Simulation summary

Sr6Mg2N [Fm-3m], (110) surface, ending in 2 Sr over Sr2Mg2N by r2SCAN meta-GGA => outer atoms move out from slab middle (Sr) -0.09 Å
BaWTeO5F2 [P21/c], interstitial H by r2SCAN with HSE06 band edges => unpaired electrons (charge +1) 0.00, unpaired electrons (charge 0) 1, unpaired electrons (charge -1) 0.00